Simulation summary

According to r²SCAN+rVV10, Sn2(BF4)BrF2 (space group P1) has a magnetic moment per atom of 0.00 μB/atom. At the r2SCAN level, TiPd2 (space group Immm) shows a magnetic moment per atom of 0.00 μB/atom. According to r2SCAN, ordered Na2.5Li2.5Sb (space group P-3m1) has a magnetic moment per atom of 0.00 μB/atom. According to r2SCAN, Li2(BF4)(BH4) (space group P-4) has a magnetic moment per atom of 0.00 μB/atom. According to r²SCAN+rVV10, Cs2LiLuBr6 (space group Fm-3m) has a magnetic moment per atom of 0.00 μB/atom. At the r2SCAN level, Mg3Ga2N4 (space group P-3m1) shows a magnetic moment per atom of 0.00 μB/atom. According to r2SCAN, BaGaSnH (space group P-3m1) has a magnetic moment per atom of 0.00 μB/atom. At the PBE level, CeRuP (space group I4_1md) shows a magnetic moment per atom of 0.00 μB/atom. At the r2SCAN level, SrSc2ZrS6 (space group P-31m) shows a magnetic moment per atom of 0.00 μB/atom. According to r²SCAN+rVV10, ZrO2SCl4 (space group P-1) has a magnetic moment per atom of 0.00 μB/atom. According to PBEsol, ScRhH3 (space group Cmcm) has a magnetic moment per atom of 0.00 μB/atom. At the r²SCAN+U level, CeCrF6 (space group R-3) shows a magnetic moment per atom of 0.00 μB/atom. According to PBEsol, AuSb7Te2 (space group R-3m) has a magnetic moment per atom of 0.00 μB/atom. At the r2SCAN level, ThOs2Si2 (space group I4/mmm) shows a magnetic moment per atom of 0.00 μB/atom. According to r²SCAN+rVV10, LiLaBiSb (space group P4/nmm) has a magnetic moment per atom of 0.00 μB/atom. At the r²SCAN+D4 level, RhO(OH) (space group R3m) shows a magnetic moment per atom of 0.00 μB/atom. According to r2SCAN, Sc2ReAg2 (space group I4/mmm) has a magnetic moment per atom of 0.00 μB/atom. At the r2SCAN level, Y2Zn3P4 (space group P2_1/m) shows a magnetic moment per atom of 0.00 μB/atom. According to rev-vdW-DF2, OsO2 (space group P42/mnm) has a magnetic moment per atom of 0.00 μB/atom. At the r2SCAN level, MgCoAs (space group P4/nmm) shows a magnetic moment per atom of 0.00 μB/atom. At the r²SCAN+rVV10 level, Ca4IrN3 (space group P21/m) shows a magnetic moment per atom of 0.00 μB/atom. At the r²SCAN+rVV10 level, potassium tetrachloroiodate(III) (space group I4/mcm) shows a magnetic moment per atom of 0.00 μB/atom. At the r2SCAN level, Ti6AlC2H (space group R3m) shows a magnetic moment per atom of 0.00 μB/atom. At the r²SCAN+rVV10 level, KTl2BiCl6 (space group R-3) shows a magnetic moment per atom of 0.00 μB/atom. According to PBEsol, LiMgIn2 (space group I4/mmm) has a magnetic moment per atom of 0.00 μB/atom. According to r²SCAN+rVV10, Ni3TlIn2 (space group P6/mmm) has a magnetic moment per atom of 0.00 μB/atom. According to r2SCAN, CaPt2Ge2 (space group I4/mmm) has a magnetic moment per atom of 0.00 μB/atom. At the r2SCAN level, LaAlH2 (space group Cmcm) shows a magnetic moment per atom of 0.00 μB/atom. At the r2SCAN level, PtGeS (space group R3m) shows a magnetic moment per atom of 0.00 μB/atom. According to r²SCAN+rVV10, TaC2O4 (space group Cm) has a magnetic moment per atom of 0.00 μB/atom. According to r2SCAN, NaZn4P3 (space group R-3m) has a magnetic moment per atom of 0.00 μB/atom. At the r²SCAN+rVV10 level, OsZn2H6 (space group Fm-3m) shows a magnetic moment per atom of 0.00 μB/atom.